DFT results

[MoO(C6H4O2)(C6H5O2)2] dissolved in water, octahedral, singlet, ligand bound by 4 phenolic O and 1 phenolic OH, protonated at coordinated phenolic O and phenolic O; ligand, in any protonation state: catecholate
functional: B3LYP-D4/C-PCM with 12 explicit outer waters
mean Mo–OAr bond length: 1.937 Å
mean bond length from Mo to the ligand's phenolic OH: 2.437 Å
average Mo=O bond length: 1.696 Å
number of solute–outer water hydrogen bonds with the solute as donor: 1
hydrogen-bond number N_HB (donor: outer waters, acceptor: solute): 5